When CdHgSeTe (P3m1) is calculated with MACE-MPA-0 (machine-learned potential), the softest optical mode frequency at q = 0 (negative if unstable) is 26.01 cm^-1.